We ran PET-MAD-S 1.6 (machine-learned potential) on Ti2MoNbRu4 (Pmmm) (-2.4% biaxial strain in the (100) plane) and found that its energy relative to the unstrained cell is 16.29 meV/atom and its mean in-plane stress, positive in tension is -6.981 GPa. When ThRu₂Ge₂ (#139) is calculated with DFT (PBEsol), the elastic constant C33 is 260.9 GPa, the elastic constant C44 is 76.66 GPa, the Poisson's ratio (Hill average) is 0.305, the longitudinal speed of sound in a polycrystal is 5.001 km/s, the transverse speed of sound in a polycrystal is 2.651 km/s and the elastic Debye temperature is 337.6 K. We ran DFT (LDA) on WMoS₂Se₂ (#187) and found that its formation energy is -0.84 eV per atom. We ran RPBE on Zr₂VRu₃Si₃ (#38) ([100]–[010] shear strain: +1.8%) and found that its magnetic moment is 0.16 μB per atom. We ran DFT (r2SCAN) on BaIn₂ (#129) (-3% axial strain in the [110] direction) and found that its volume is 33.9 Å³ per atom. We ran DFT (PBE) on Zn₂SSe (#160) and found that its density is 4.603 g/cm³ and its mean distance to the nearest neighbour is 2.388 Å. When rutile MgF₂ (#136) is calculated with DFT (PBEsol), the elastic constant C33 is 201.2 GPa and the elastic constant C44 is 53.41 GPa. Measurements on it find a C33 of 201 GPa (single crystal) and a C44 of 55.2 GPa (single crystal, 298 K, ultrasonic pulse). When InVC₂ (#156) (40% unlike-species pairs, P3m1 ordering) is calculated with DFT (PBE), the volume is 14.1 Å³ per atom. We ran DFT (PBE) on VNbO5 (Pm) (+0.8% biaxial strain in the (001) plane) (remark: doubtful) and found that its electron effective mass is 1.01 electron masses. We ran hybrid DFT (HSE06) on Sr₃ZrRhO₇ (#107) and found that its largest spin moment on one atom is 0.518 μB. We ran DFT (PBE) on FeCl3 (Pm-3m) (at 8 GPa) and found that its magnetic moment is 0.00 μB per atom. We ran DFT (PBEsol) on Sr₂NbTiO₆ (#123) (P = 12 GPa) and found that its lattice constant a is 5.478 Å, its lattice constant c is 3.891 Å, its density is 5.859 g/cm³ and its mean distance to the nearest neighbour is 2.091 Å.